Computed values

Formula & Space group & System & Theory & Remark & Result \\
\hline
amorphous mixed oxide of indium, gallium and zinc in the atomic proportions 2:1:3 & - & Zn atom (bonded to 4 O; 3.94 Å from the defect) at interstitial H (charge -1; as H on metal; nearest metals Zn at 1.7 Å, Zn at 1.8 Å, Zn at 1.9 Å, Ga at 3.5 Å and In at 3.5 Å) & LAK on r²SCAN geometries & such values missed their lab check; a learned potential made the glass; usually not the lowest form at this charge; includes a lasting rearrangement of the glass & quadrupole coupling C_Q of ⁶⁷Zn -21.0 MHz \\
θ-alumina & C2/m, monoclinic & hydrogen interstitial, net spin 0 μB at charge +1 and 1 μB at charge 0 & DD-r²SCAN + one-dimensional multiphonon theory with HSE06 coupling & one charge is never the lowest (negative U); such values missed their lab check badly, and real capture can be far faster & direct multiphonon capture cross-section at 300 K (hole capture at charge 0) 1.3e-18 cm² \\
β-Si$_{3}$N$_{4}$(0001) with surface group densities of 6.0 nm⁻² for NH$_{2}$ and 6.0 nm⁻² for NH & - & etch step (*N)2(*NH)SiH + HF(g) → (*N)2(*NH)SiF + H2(g) (HF replacing H), 1.50 nm² cell & HSE06-D3(BJ)//r²SCAN+rVV10 with a ωB97M-V cluster correction & r2SCAN+rVV10 missed its lab check on barriers & activation barrier (from the adsorbed state) 1.91 eV \\
reaction Ir(EtCp)(chd)* → Ir(cyclo[C(CHCH3)CHCHCHCH])(chd)* + H* on Ir(211) precovered with 7.7 NH per nm² & - & 1.82 nm² cell, chd: 1,3-cyclohexadiene & r²SCAN+rVV10//rev-vdW-DF2 & the same calculation in rev-vdW-DF2 missed its lab check on clean surfaces' barriers; it binds differently on the clean surface; the clean surface's value is doubtful & energy of the transition state less that on the clean surface, both relative to the gas 3.77 eV \\
3C-silicon carbide & - & boron on the carbon site, net spin 1 μB at charge 0 and 0 μB at charge -1 & DD-r²SCAN & - & mass-weighted displacement ΔQ between the charge states (0/-1) 0.77 amu^½ Å; largest displacement of an atom between the charge states (0/-1) 0.08 Å \\
reaction MoCp2* → Mo(Cp)* + (Cp)* on Si-terminated hexagonal MoSi2(10-11) & - & - & optB88-vdW//rev-vdW-DF2 & this method puts whole depositions too far uphill; the surface itself rearranges & reaction energy (each species adsorbed separately) -0.01 eV \\
chlorine substituting for oxygen in amorphous InGaZnO$_{4}$ with a low density of 5.53 g/cm³ & - & at an O site originally bonded to In at 2.14 Å, In at 2.18 Å, In at 2.25 Å, In at 2.26 Å, Fermi level at the conduction band minimum, against ½Cl2 and ½O2 & r²SCAN & a learned potential made the glass; not checked against measurements; one site in one model & formation energy (charge +1) 0.28 eV \\
pristine Ta(110) & - & ordered monolayer of the phosphonic acid C6H6F9O3P (R-PO(OH)2 → RPO3H* + ½ H2, R = 1H,1H,2H,2H-perfluorohexyl), 2.61 molecules per nm², 1 per cell & rev-vdW-DF2 & - & number of gauche bonds in the tails 0 per cell; mean number of bonds to the surface 3 per molecule; mean bond length from the molecule's O to the surface's Ta 2.20 Å \\
Sc-substituted polar orthorhombic HfO$_{2}$ with Sc on 6.25% of cation sites and 1.56% of the O sites vacant to compensate it & - & clamped to the polar phase's (111) plane at +3% biaxial strain, in its own lowest orientation, one quasi-random Hf30Sc2O63 cell & LDA & not checked against measurements & shortest edge of the pseudocubic cell 5.036 Å; middle edge of the pseudocubic cell 5.060 Å; longest edge of the pseudocubic cell 5.235 Å \\
monoclinic ZrO2 & P21/c & Nb on Zr's site, charge 0, spin 1/2, about C1 symmetry & DD-PBE0 on HSE06 geometries & - & net spin on all the Nb atoms 0.76 electrons; net spin on all the O atoms 0.19 electrons; net spin on all the Zr atoms 0.05 electrons \\
clean Ge(100)-p(2×2) with buckled dimers & - & C atom (bonded to 3 C) of intact adsorbed Ru(EtCp)2, coverage 0.78 per nm² & r²SCAN ΔSCF on r²SCAN+rVV10 geometries & its lab check passed, but had no case like this; partly dissociated, with a bond stretched by over 18%; less sure, as electrons probably drifted into a level that the hole pulls down & core-level C 1s binding energy (from the vacuum level of the adsorbate-free surface, calibrated to one measured line) 289.33 eV \\
amorphous SiO$_{2}$ after drying, with 1.4 free OH/nm² and exposed, strained Si centers & - & C atom (in C6H16NSi; bonded to 3 H and C; one of 4 alike) of reacted SiH3(NiPr2) (split into C6H16NSi (on O) and H (on Si)), coverage 0.69 per nm² & r²SCAN ΔSCF on r²SCAN+rVV10 geometries & not checked against measurements; one small patch, and a learned potential made the glass; the surface is metastable, as it has a lower form; other products may be lower & core-level C 1s binding-energy shift (relative to C bonded to 3 H and C in gaseous SiH3(NiPr2)) -0.24 eV; initial-state part of the C 1s shift (relative to C bonded to 3 H and C in gaseous SiH3(NiPr2)) 0.43 eV \\
niobium nitride (NbN) & P$\bar{6}$m2, hexagonal & fluorine trapped by the niobium vacancy & RPBE on rescaled r²SCAN geometries & not checked against measurements & log10 of the vacancies per host atom needed to trap half of the F (100 °C) -38.7; log10 of the vacancies per host atom needed to trap half of the F (400 °C) -21.9; log10 of the vacancies per host atom needed to trap half of the F (800 °C) -14.1 \\
amorphous mixed oxide of indium, gallium and zinc in the atomic proportions 5:1:6 & - & In atom (bonded to 5 O; to 6 O without the defect; 3.06 Å from the defect) at interstitial H (charge -1; as H on metal; nearest metals In at 1.9 Å, In at 2.1 Å, Zn at 2.7 Å, Zn at 2.9 Å and In at 3.1 Å) & HSE06 on r²SCAN geometries & such values missed their lab check, which had only other elements; a learned potential made the glass; usually not the lowest form at this charge & quadrupole coupling C_Q of ¹¹⁵In 224 MHz \\
hexagonal lanthanum oxide & - & yttrium on the lanthanum site adjacent to an oxygen-site vacancy, in its lowest form at each charge & r²SCAN & not checked against measurements & transition level above valence band (+1/0) 3.50 eV; pressure coefficient of the transition level's height above the valence band (+1/0) 12 meV/GPa; pressure coefficient of the transition level's depth below the conduction band (+1/0) -10 meV/GPa \\
tantalum aluminum carbide Ta$_{2}$AlC & P6$_{3}$/mmc, hexagonal & scandium on the aluminum site & r²SCAN & not checked against measurements & solution energy (against bulk Sc and bulk Al) 0.68 eV \\